Calculated properties

Calculations on Fe2Ir9Rh [P4/mmm, no. 123] with MS0 yield a density of electronic states g(E) within roughly 0.4 eV on either side of the Fermi level of 0.986 states/eV per atom, a near-E_F spin polarization of 16.25 % and a largest atomic spin magnetic moment of 2.990 Bohr magnetons.
Calculations on substitutional B on the N site in Zr2ZnN [P63/mmc, no. 194] (12.5% B substitution) with GGA-PBEsol yield a density of electronic states g(E) within roughly 0.4 eV on either side of the Fermi level of 0.617 states/eV per atom.